1. Sr$_2$ZrAlO$_6$ (I4/mmm), N dopant on an O site, 1 of 18 replaced: PBEsol density of states within about 0.4 eV of the Fermi level 0.491 states/eV per atom
2. Ti$_2$SSe$_2$Te (Pm): r2SCAN+D3(BJ) density of states within about 0.4 eV of the Fermi level 0.318 states/eV per atom
3. MoP (P3m1), Al dopant on a Mo site, 1 of 18 replaced: r2SCAN+SOC density of states within about 0.4 eV of the Fermi level 0.381 states/eV per atom
4. ThRh$_4$B$_4$ (P4$_2$/nmc), Ba dopant on a Th site, 1 of 4 replaced: r2SCAN+SOC density of states within about 0.4 eV of the Fermi level 0.415 states/eV per atom
5. Ti$_2$WNi (Fm-3m), Zr dopant on a Ti site, 1 of 16 replaced: HISS density of states within about 0.4 eV of the Fermi level 0.378 states/eV per atom
6. HfTi$_4$Zn$_5$ (P4/mmm): HSE06 density of states within about 0.4 eV of the Fermi level 0.377 states/eV per atom
7. L21 MnCo$_2$Si, In dopant on a Mn site, 1 of 8 replaced: PBEsol density of states within about 0.4 eV of the Fermi level 0.403 states/eV per atom, net spin moment of the cell 36 μB, largest spin moment on one atom 2.955 μB
8. TaNb$_2$MoS$_8$ (Pmm2), neutral interstitial Nb, 24-atom simulation cell: OFR2 density of states within about 0.4 eV of the Fermi level 0.235 states/eV per atom
9. IrSn (P-3m1), Lu substituting for Ir, 1 in 18: HSE12 density of states within about 0.4 eV of the Fermi level 0.295 states/eV per atom
10. Sr$_3$SbO$_6$ (R-3), Ba dopant on a Sr site (site 1 of 2), 1 of 12 replaced: r2SCAN+SOC (remark: doubtful: the average over energy may be far from the value at the Fermi level itself, and can even change the other way) density of states within about 0.4 eV of the Fermi level 0.814 states/eV per atom
11. Ba$_3$Sn$_2$BiO$_9$ (P-3m1), neutral vacancy on the Ba sublattice (site 2 of 2), 30-atom simulation cell: HSE06 (remark: doubtful: the average over energy may be far from the value at the Fermi level itself, and can even change the other way) density of states within about 0.4 eV of the Fermi level 0.138 states/eV per atom
12. HfPd2In (P4/mmm), Pb substituting for In, under +1.6% of biaxial strain in the (001) plane (on the ordered crystal's own axes), 1 in 8: HISS density of states within about 0.4 eV of the Fermi level 0.343 states/eV per atom
13. Ca$_5$Bi$_3$ (P6$_3$/mcm), neutral Ca antisite on the Bi site, 32-atom simulation cell: r²SCAN density of states within about 0.4 eV of the Fermi level 0.349 states/eV per atom
14. Pd2In3 (P-3m1), V substituting for In (6-fold site), 1 in 18: HISS density of states within about 0.4 eV of the Fermi level 0.233 states/eV per atom, spin polarisation near the Fermi level 1.73 %, net spin moment of the cell 2.939 μB, largest spin moment on one atom 2.735 μB
15. YAu$_2$Ga$_2$ (I4/mmm), Zn dopant on a Ga site, 1 of 10 replaced: WC density of states within about 0.4 eV of the Fermi level 0.464 states/eV per atom
16. L12 NbRh$_3$, Ta dopant on a Rh site, 3.7% Ta doping: r²SCAN density of states within about 0.4 eV of the Fermi level 0.605 states/eV per atom